Calculated properties

Calculations on fcc In with HSE06 hybrid DFT yield a density of states within about 0.2 eV of the Fermi level of 0.344 states/eV per atom and a mean Fermi velocity of 18.68 10⁵ m/s.

With DFT-LDA, we obtain for PuGe3 (Pm-3m) (remark: not the ground state; doubtful) a density of states within about 0.2 eV of the Fermi level of 1.632 states/eV per atom.

Calculations on Ga2CoHf (Cmcm, #63) with vdW-DF2 yield a density of states within about 0.2 eV of the Fermi level of 0.520 states/eV per atom.

With HSE06 hybrid DFT, we obtain for Pt3Hf5 (P-4m2, #115) a density of states within about 0.2 eV of the Fermi level of 0.431 states/eV per atom.

Calculations on Rh4Zn3Sn (I4/mmm) with SCAN+rVV10 yield a density of states within about 0.2 eV of the Fermi level of 0.286 states/eV per atom.

With r²SCAN+SOC, we obtain for La4SbP2Se (P2/m, #10) a density of states within about 0.2 eV of the Fermi level of 0.305 states/eV per atom.

With rVV10, we obtain for Al5Cr2V2 (Immm, #71) a density of states within about 0.2 eV of the Fermi level of 0.815 states/eV per atom, a spin polarisation near the Fermi level of 1.99 % and a largest spin moment on one atom of 1.142 μB.

Calculations on GaRu2W (P4/mmm, #123) with vdW-DF-cx yield a density of states within about 0.2 eV of the Fermi level of 0.638 states/eV per atom and a mean Fermi velocity of 4.705 10⁵ m/s.

Calculations on CrRu5 (Cmmm) with DFT (PBEsol) yield a density of states within about 0.2 eV of the Fermi level of 1.200 states/eV per atom.

Calculations on TaS2 (R-3m, #166) (uniaxially strained by +1% along [0001]) with rev-vdW-DF2 yield a density of states within about 0.2 eV of the Fermi level of 0.501 states/eV per atom, an energy relative to the unstrained cell of 0.207 meV/atom and a uniaxial stress, positive in tension of 0.478 GPa.

With DFT-LDA, we obtain for BaPtCdGa2 (I-4m2) (-0.75% uniaxial strain along [110]) a density of states within about 0.2 eV of the Fermi level of 0.642 states/eV per atom.

Calculations on BaSrNiSbO6 (F-43m) (+2% biaxial strain in the (001) plane) with SCAN+rVV10 yield a density of states within about 0.2 eV of the Fermi level of 0.172 states/eV per atom.